Calculations on polar orthorhombic (Pca2_1) Hf<sub>0.5</sub>Zr<sub>0.5</sub>O<sub>2</sub>, Gd on 12.5% of cation sites, Ge on 6.25% of cation sites, compensating O vacancies on 3.12% of O sites (zero external stress, random alloy modelled by one Hf<sub>13</sub>Zr<sub>13</sub>Gd<sub>4</sub>Ge<sub>2</sub>O<sub>62</sub> SQS) with HSE06 on r2SCAN+rVV10 geometries (remark: not checked against measurements; 4f levels left out) yield a theoretical band gap (counting any defect levels) of 5.23 eV.

With HSE06 on r2SCAN+rVV10 geometries, we obtain for non-polar orthorhombic HfO<sub>2</sub> (space group Pbcn) doped with 6.25 cat.% Al and charge-balanced by oxygen vacancies on 1.56% of oxygen sites (lattice-matched to the polar phase's (111) plane under +1% biaxial strain, own minimum-energy orientation, cation disorder from a single Hf<sub>30</sub>Al<sub>2</sub>O<sub>63</sub> SQS) (remark: not checked against measurements) a theoretical band gap (counting any defect levels) of 5.71 eV.

Calculations on Pbca HfO<sub>2</sub> with 6.25% Si cation-site substitution and 1.56% uncompensated O-site vacancies (zero external stress, random alloy modelled by one Hf<sub>30</sub>Si<sub>2</sub>O<sub>63</sub> SQS) with HSE06 on r2SCAN+rVV10 geometries (remark: not checked against measurements) yield a theoretical band gap (counting any defect levels) of 3.32 eV.

With HSE06 on r2SCAN+rVV10 geometries, we obtain for Si-doped, O-deficient polar orthorhombic Pca2_1 HfO<sub>2</sub> with Si on 3.12% of cation sites and uncompensated vacancies on 3.12% of O sites (stress-free, single Hf<sub>31</sub>SiO<sub>62</sub> special quasirandom structure, lowest-barrier path found without constraints for polarization reversal in 32 formula units) (remark: the saddle is unconfirmed) a theoretical band gap (at the transition state) of 2.14 eV.

With HSE06 on r2SCAN+rVV10 geometries, we obtain for polar o-HfO<sub>2</sub> with 6.25% of the cations replaced by Ca and 3.12% of the O sites left vacant as compensation ((111) film, biaxial strain ε = +2%, one quasi-random cation arrangement in a Hf<sub>30</sub>Ca<sub>2</sub>O<sub>62</sub> cell) (remark: not checked against measurements) a theoretical band gap (counting any defect levels) of 5.21 eV.

With DFT-r2SCAN, we obtain for O-deficient orthorhombic Pca2_1 HfO<sub>2</sub> with uncompensated vacancies on 1.56% of the O sites (0% biaxially strained (001) film, modeled with a cell of Hf<sub>32</sub>O<sub>63</sub>) (remark: not checked against measurements) a theoretical band gap (counting any defect levels) of 2.08 eV.

With r2SCAN+rVV10, we obtain for the (010) 180° domain wall in orthorhombic Pca21 ZrO<sub>2</sub> (tetragonal pattern unchanged across the wall, polar layers lined up, nonpolar axes a and b strained by +1.5% and 0%, respectively) (remark: not checked against measurements) a theoretical band gap (of a single domain, on the supercell's k-mesh) of 4.38 eV, a theoretical band gap (with the walls, on the supercell's k-mesh) of 4.32 eV, a valence band maximum referenced to the monodomain VBM of 0.10 eV and an E<sub>c</sub> − E<sub>c</sub>(single domain) of 0.04 eV.

Calculations on tetragonal (P42/nmc) Hf0.5Zr0.5O2 with Ti on 6.25% of the cation sites (clamped to the polar phase's (111) plane at +2% biaxial strain, in its own lowest orientation, one quasi-random Hf15Zr15Ti2O64 cell) with DFT-PBEsol (remark: not checked against measurements; the tetragonal cell is distorted, and is tetragonal only on average) yield a theoretical band gap (counting any defect levels) of 3.36 eV.

Calculations on an antiparallel-stacked heterobilayer of SnS<sub>2</sub> atop GaS with the stacking sequence AbbA CbA (sites labeled bottom to top, uppercase for anions and lowercase for cations, strained to the same lattice parameter) with r2SCAN+rVV10 (remark: not checked against measurements) yield a theoretical band gap of 1.25 eV.

With HSE06 on r2SCAN+rVV10 geometries, we obtain for antipolar orthorhombic (Pbca) Hf0.5Zr0.5O2 with Ti on 25% of the cation sites (stress-free, one quasi-random Hf12Zr12Ti8O64 cell) (remark: not checked against measurements) a theoretical band gap (counting any defect levels) of 4.22 eV.

Calculations on Y-doped polar orthorhombic (Pca2_1) Hf<sub>0.5</sub>Zr<sub>0.5</sub>O<sub>2</sub> with Y on 6.25% of cation sites, compensating vacancies on 1.56% and uncompensated vacancies on 3.12% of the O sites (zero external stress, random alloy modelled by one Hf<sub>15</sub>Zr<sub>15</sub>Y<sub>2</sub>O<sub>61</sub> SQS) with HSE06 on r2SCAN+rVV10 geometries (remark: not checked against measurements) yield a theoretical band gap (counting any defect levels) of 1.90 eV.

Calculations on a rutile (100) TiO<sub>2</sub>/ZrO<sub>2</sub> SL (1 and 1 cation planes in turn, stress-free, space group Cmc21) with r2SCAN+rVV10 (remark: not checked against measurements) yield a theoretical band gap of 3.01 eV.